compound  case  functional  remark  result
β-Si3N4  H–H complex (H_i–H_i), μ_tot(q = +2) = 0 μB, μ_tot(q = +1) = 1 μB  HSE06 + one-dimensional multiphonon theory  one charge is never the lowest (negative U); the pair isn't bound at some charges; one vibration describes it poorly; from an extrapolated curve; other routes probably dominate; such values missed their lab check badly, and real capture can be far faster  σ_n (direct multiphonon, 300 K, q = +2) 6.3e-15 cm²; σ_n (direct multiphonon, 150 K, q = +2) 1.3e-14 cm²; σ_n (direct multiphonon, 450 K, q = +2) 4.1e-15 cm²; electron trapping coefficient at 300 K via direct multiphonon emission, trap charge state +2 prior to capture 8.7e-08 cm³/s; E_a of the electron capture cross section around 300 K, defect initially in charge state +2 -0.03 eV
wurtzite ZnO(0001) slab between two IrAl(110) contacts held at equal potential  8 cation planes thick, CsCl-type IrAl strained to fit the film, abrupt single-domain model, at the interface that the polarization points toward  r2SCAN+rVV10  not checked against measurements; the electrode is strained by up to 6.5%; an electrode reconstructed  d(outermost film cations–first electrode plane) 2.34 Å; corrugation of the electrode plane nearest the film 1.00 Å; QTAIM charge per unit area on the closer half of the electrode -0.10 e/nm²; average net Bader charge of the outermost O in the film -1.29 e; maximum O–cation rumpling at the film's termination (positive for O outward) -0.40 Å
CH2N adsorbed on Ru/Si-terminated CsCl-type RuSi(110) precovered with 14.4 Si per nm²  0.97 nm² cell  RPBE//rev-vdW-DF2  the same calculation in rev-vdW-DF2 missed its lab check on clean surfaces  energy of formation from CH4(g), NH3(g) and H2(g) 1.46 eV; adsorption energy relative to that on the clean surface (positive = destabilized) -0.50 eV
B3 AlAs  vanadium at the Al position, lowest-energy structure taken separately for each charge  DFT (r2SCAN)  not checked against measurements  Ω_rel at q = 0 2.1 Å3; biaxial strain coefficient of the formation energy, (001) plane, tensile strain positive, charge state q = 0 -11 meV/%; strain derivative of the defect formation energy under uniaxial tension along [110], charge state 0 -5 meV/%